Calculated properties

With r2SCAN, we obtain for PtCoAl (P-62m) a formation energy from the elements of -0.47 eV atom⁻¹. With r2SCAN, we obtain for CoPtZrHf (F-43m) a formation energy from the elements of -0.65 eV atom⁻¹. Calculations on MgSiBi₂ (P4/mmm) with PBEsol yield a formation energy from the elements of 0.21 eV atom⁻¹. Calculations on Y6In2N (Fm-3m) with HSE06 (remark: doubtful: it includes the strain energy of another functional's geometry) yield a formation energy from the elements of -0.75 eV atom⁻¹. With r2SCAN, we obtain for Sn3CdS4 (P-43m) a formation energy from the elements of -0.24 eV atom⁻¹. With PET-OMat-S+D3(BJ) (machine-learned potential), we obtain for GaIn₇N₅As₃ (P3m1) a formation energy from the elements of 0.04 eV atom⁻¹. Calculations on NiMoNb₂Ti₂ (P4mm) with LDA (remark: doubtful: it includes the strain energy of another functional's geometry) yield a formation energy from the elements of -0.11 eV atom⁻¹. Calculations on GaAuTe₂ (I-42d) with TPSS (remark: doubtful: it includes the strain energy of another functional's geometry) yield a formation energy from the elements of -0.15 eV atom⁻¹.